At the optB86b-vdW+SOC level, a (001)-oriented film of NbRh (about 11 Å thick) shows a work function of 4.53 eV.
According to DFT-PBEsol, a (001)-oriented film of Ni₈Ga₂Sb (about 11 Å thick (on the ordered crystal's own axes), with Ru for the outermost Ni) has a work function of 4.52 eV.
According to r2SCAN+SOC, monoclinic Y₂Sc₂AlN₅ (100) in C2/m, #12 (4.7 Å film) (remark: doubtful) has a work function of 3.00 eV.
According to DFT (r2SCAN), monoclinic BaNi₃P₂ (100) in C2/m, #12 (19.8 Å film) has a work function of 3.25 eV.
According to hybrid DFT (HSE06), tetragonal ZrNb₄Mn₅ (101) in P4/mmm, #123 (11.9 Å film) has a work function of 3.76 eV.
At the hybrid DFT (HSE06) level, trigonal Nb₆CN₂ (101̄0) in P3̄1m, #162 (9.2 Å film) shows a work function of 3.48 eV.
At the DFT (LDA) level, trigonal Sc₃Sb₂S (112̄0) in P3̄m1, #164 (7.8 Å film) shows a work function of 3.94 eV.
Measurements on V2O3 (R-3c) find a work function of 4.9 eV (photoemission spectroscopy). At the hybrid DFT (HSE06) level, monoclinic vanadium trioxide (100) in C2/m, #12 (19.9 Å film) shows a work function of 5.07 eV.
According to DFT (LDA), rhombohedral Pt₃Te₈ (0001) in R3̄, #148 (3.6 Å film) has a work function of 4.28 eV.
According to hybrid DFT (HSE06), tetragonal RuPtNiAl₃ (110) in P4mm, #99 (6.4 Å film) (remark: doubtful) has a work function of 4.91 eV.
According to hybrid DFT (HSE06), monoclinic Zr₃Se₄ (110) in C2/m, #12 (10.4 Å film) has a work function of 4.12 eV.
According to HSE12s, trigonal Fe₅Si (112̄0) in P3̄m1, #164 (7.9 Å film) (remark: doubtful) has a work function of 4.58 eV.
At the SCAN+rVV10 level, the (100) surface of Ni3Al in Pmmn (8.1 Å film) shows a work function of 5.10 eV.
According to DFT (r2SCAN), the (100) surface of YPd5Al2 in I4/mmm (8.2 Å film) has a work function of 4.24 eV.
According to HISS, orthorhombic ZrCuGa (100) in Pnma, #62 (6.5 Å film) has a work function of 4.62 eV.
At the GAM level, the (101) surface of Nb8Ru in I4/mmm (6.1 Å film) shows a work function of 3.57 eV.
According to DFT-PBEsol, monoclinic ScAu₈Ga₂ (001) in C2/m, #12 (19.4 Å film) has a work function of 4.43 eV.
At the hybrid DFT (HSE06) level, a (110) film of Ru4CuAl5 (about 9 Å thick ({310} on the underlying cubic axes)) shows a work function of 4.41 eV.
At the vdW-DF-C09 level, hexagonal Y₃IrAu₂In₃ (101̄0) in P6̄2m, #189 (6.6 Å film) shows a work function of 2.94 eV.
At the HISS level, orthorhombic Nb₆Mo₅Mn (001) in Immm, #71 (13.4 Å film) shows a work function of 4.70 eV.
At the DFT-PBEsol level, rhombohedral Sc₂PAs (112̄0) in R3̄m, #166 (5.6 Å film) shows a work function of 4.25 eV.
According to DFT (r2SCAN), orthorhombic Mg₃PdCu (100) in Cmcm, #63 (8.9 Å film) has a work function of 3.94 eV.
At the GAM level, cubic ScZrNi₂ (110) in Fm3̄m, #225 (11.1 Å film) shows a work function of 3.51 eV.
According to DFT (r2SCAN), the (10-10) surface of Mg2YPd4Al in R-3m (5.2 Å film) has a work function of 3.69 eV.
At the N12 level, orthorhombic TiNbO₄ (100) in Pmma, #51 (5.8 Å film) shows a work function of 4.11 eV.
At the HSEsol level, monoclinic Sc₈C₂O (110) in C2/m, #12 (16.8 Å film) shows a work function of 3.05 eV.
According to MS-PBEl, tetragonal Ir₃PtAl₄ (110) in P4/mmm, #123 (10.3 Å film) has a work function of 5.04 eV.
At the hybrid DFT (HSE06) level, the (100) surface of MoIr8 in I4/mmm (16.3 Å film) shows a work function of 4.71 eV.
According to DFT-PBEsol, tetragonal HfPtNiZn (100) in I4̄m2, #119 (5.9 Å film) has a work function of 4.25 eV.
According to DFT (r2SCAN), a (001) film of BaNiSi (about 8 Å thick (on the ordered crystal's own axes), with Pb for the outermost Si) has a work function of 4.22 eV.
According to DFT-PBEsol, tetragonal Pd₅AgZn₄ (101) in P4/mmm, #123 (11.4 Å film) has a work function of 4.29 eV.
At the DFT-PBEsol level, trigonal MnNi₃Zn₂ (101̄0) in P3̄m1, #164 (10.4 Å film) shows a work function of 4.39 eV.